crystal; symmetry; system; method; shortest Al–Al bond length at peak stress among bonds present in the unstrained crystal [Å]; longest Al–Al bond length at peak stress (bonds as defined in the unstrained crystal) [Å]; minimum Al–Sc distance at maximum stress among atoms that are neighbors in the unstrained crystal [Å]; d_max(Al–Sc) at peak stress over pairs that are neighbors at zero strain [Å]
scandium trialuminide; Pm-3m; L1_2 phase, under uniaxial tensile stress along [210]; r²SCAN; 2.84; 3.40; 2.84; 3.40